According to r2SCAN, Zn2(AsO4)(OH) [P-1] has a Zn RMS displacement per axis at 298 K of 0.098 Å, a H RMS displacement per axis at 298 K of 0.165 Å, an As RMS displacement per axis at 298 K of 0.077 Å and an O RMS displacement per axis at 298 K of 0.100 Å. At the r²SCAN+rVV10 level, CsMgI3 [P63/mmc] (remark: without LO-TO splitting) shows a highest Γ-point phonon frequency of 276 cm^-1.